Computed values

GGA-PBEsol run on ordered LiTa0.5Nb0.5O3 (R3), -1.5% biaxial strain in the (0001) plane finished: strain along the (0001) plane normal = 0.550 %